SiO$_{2}$(101) (α-cristobalite, single SiOH: 4.9 nm⁻²), surface O atom (bonded to H and Si, and to Hf of the adsorbate; 0.2 Å below the adsorbate-free surface's top heavy atom) beside the adsorbed product of the step O-Hf(MeCp)2(OMe)* + O3 → O-Hf(MeCp)(OMe)(MeCpO3)* (earlier: Hf(MeCp)2Me(OMe) binds at O-H and loses Me as CH4), areal coverage of 0.61 per square nanometer / r2SCAN+rVV10 (remark: the product may have lower forms) / O–H bond length 0.97 Å / O–Si bond length 1.66 Å / O–Hf bond length to the adsorbate 2.68 Å